Calculated properties

Bi3Ag(051) surface in No. 44 / r2SCAN+D4 / surface energy σ 0.43 J m-2
ScMnBi2O6 in No. 15 / r2SCAN+U / bulk modulus 96 GPa
Rh3Mg2Ce in No. 164 / r2SCAN meta-GGA / average volume per atom 16.8 Å3/atom
CdMg2TeSe2 in No. 36 / HSEsol / average volume per atom 28.6 Å3/atom
KGdTe2 in R-3m / HSE06 hybrid DFT / calculated bandgap 1.94 eV
YAgO2 in P63/mmc, (10-10) surface / r2SCAN meta-GGA / surface energy σ 0.84 J m-2
Ir2Nb2Pr in No. 139, compare: mixture / DFT-LDA (remark: 4f levels left out) / LDA equilibrium volume 20.16 Å3/atom / energy of formation ΔE_f (DFT-LDA) -0.483 eV per atom
CuPt2Se4 in P2/m, start: HSE06 / G₀W₀@HSE06 / lowest direct HSE06+G0W0 bandgap 0.56 eV / E_g^dir − E_g (HSE06+G0W0) 0.28 eV
In4SbS3 in No. 139, neutral vacant indium site / r2SCAN+rVV10 / net magnetic moment of the vacancy supercell relative to the pristine supercell 0.00 Bohr magnetons
ScBC in No. 194 / r2SCAN meta-GGA / E_f -0.65 eV per atom
MoTa5 in No. 123 / r2SCAN meta-GGA / average volume per atom 17.6 Å3/atom
Ga3SiCN3 in No. 156, neutral vacant nitrogen site, N-rich growth conditions / r2SCAN meta-GGA / formation enthalpy 4.10 eV